Computed values

calcium niobium oxide (Ca₂NbO₄) (I4/mmm), with the lattice vectors of Sr₂NbO₄; PBEsol+DMFT; largest screened d-shell local moment in the paramagnetic phase 0.393 μ_B; largest unscreened (instantaneous) d-shell local moment 1.499 μ_B; ratio of the quasiparticle effective mass to the band mass 1.437
PbSi7C3Ge5 (R3m), at 4 GPa; HSE12; mean atomic volume 17.3 Å³ per atom